DFT results

DFT-LDA gives SiO2 in I41/amd, no. 141 (remark: doubtful: it includes the strain energy of another functional's geometry) an energy relative to the Pccn structure of -45.08 meV/atom. WC predicts that LiMnF3 in R-3c, no. 167 (remark: not the ground state; doubtful: it includes the strain energy of another functional's geometry) has an energy relative to the Pccn structure of 31.21 meV/atom.